Calculated properties

With HSE06-D3(BJ)//r2SCAN+rVV10, we obtain for the reaction Mo(PhEt)2 → Mo(PhEt)* + PhEt (Mo(PhEt)2 = bis(ethylbenzene)molybdenum) on chlorinated m-HfO₂(-111) (2.3 terminal Cl/nm², 6.9 bridging Cl/nm²) (supercell area of 1.31 nm²) (remark: r2SCAN+rVV10 missed its lab check on barriers; a lower path may exist; a spin crossing wasn't calculated; an electron probably moves on adsorption; includes the strain of a crowded layer; its electronic state is in doubt; the saddle may be that of another motion) an activation barrier (from the adsorbed state) of 1.53 eV.